Calculated properties

Calculations on Hf8V3CrIr4 (Pm-3m) with DFT-PBEsol yield a calculated band gap Eg of 0.00 eV.
Calculations on vanadium(II) sulfide (P6_3mc, No. 186) with PBEsol+DMFT yield a largest long-lived d-shell local moment in the paramagnetic state of 2.628 μB and a largest instantaneous d-electron local moment of 2.916 μB.
Calculations on Al3PtNi2 (P3m1, No. 156) ((10-10) plane strained biaxially by +0.5%) with r²SCAN+SOC yield a density of states within about 0.2 eV of the Fermi energy of 0.464 states/eV per atom.
Calculations on AlPdFe2C (P4/mmm, No. 123) with DFT (LDA) yield a net spin moment of 0.38 μB/atom.